The etch step (*N)3Si(NH2) + HF(g) + NH3(g) → (*N)3SiF + NH3(g) + NH3(g) (HF replacing NH2, with NH3 as the proton's relay) on (10$\bar{1}$0) face of beta-Si$_{3}$N$_{4}$ carrying 4.5 NH$_{2}$ and 4.5 NH groups per square nanometer (1.32 nm² cell) was studied in HSE06-D3(BJ)//r²SCAN+rVV10 with a CCSD(T) cluster correction (remark: not checked against measurements; a proton is already shared or passed in the adsorbed state), where its combined adsorption energy E$_{ads}$ of both molecules in the pre-reaction complex (negative if favourable) equals -1.22 eV. Within LAK ΔSCF on r²SCAN geometries, an O atom (neighbours Zn at 1.90 Å (which has 4 O), Zn at 1.97 Å (4 O), In at 2.11 Å (6 O)) in amorphous multicomponent oxide with In, Ga and Zn cations in a mole ratio of 1:3:6 (defect-free, quenched sample 8) (remark: not checked against measurements; a learned potential made the glass) is found to have an O 1s core-level shift (CLS) from the mean O binding energy in the pristine film of -1.02 eV. The band of the antisymmetric N-H stretch of NH2 bonded to Si (2 modes per cell) at the reacting site after the step N-H* + HfCl4 → N-HfCl3* + HCl on (101) surface of α-cristobalite SiO$_{2}$ with 4.9 NH$_{2}$ groups per nm² (1.6 nm² cell) was studied in r²SCAN+rVV10 (remark: not checked against measurements; one of several forms of this termination; the product may have lower forms), where its out-of-plane IR intensity per cell equals 5.2 km/mol. Within LAK on r²SCAN geometries, a Zn atom (bonded to 4 O at 1.88 to 2.02 Å) in amorphous multicomponent oxide with In, Ga and Zn cations in a mole ratio of 5:1:6 (defect-free, quenched sample 6) (remark: such values missed their lab check; a learned potential made the glass) is found to have a ⁶⁷Zn C_Q of 25.0 MHz.